Calculations on an isolated [001] wire in vacuum, 0.55 nm in diameter, of titanium monosilicide (TiSi) (No. 62) (modeled as a periodic Ti4Si4 cell of 8 atoms) with PBEsol on rescaled r²SCAN geometries (remark: a lower magnetic state may have been missed; the density wasn't fully converged) yield a density of states at the Fermi level of 1.23 states/(eV atom). Calculations on the reaction C4H9S* + H2 → BuSH + H* at a full inhibitor layer of butanethiol (bound by BuSH + OH* → C4H9S* + H2O; 2.7 per nm²) on amorphous TiO2 with 4.1 OH per nm² (1.46 nm² cell) with r²SCAN+rVV10 (remark: one patch of a glass that a learned potential made) yield a H–S separation at the saddle point for the bond that forms of 1.46 Å, a H–Ti separation at the saddle point for the bond that forms of 1.79 Å, a H-H distance at the transition state, for a bond that the reaction breaks of 1.27 Å, a S–Ti separation at the saddle point for the bond that breaks of 2.71 Å, a lower bound on the magnitude of the imaginary vibrational frequency at the transition state of 118 cm^-1 and a zero-point correction to the activation energy measured from the separated reactants of 0.09 eV.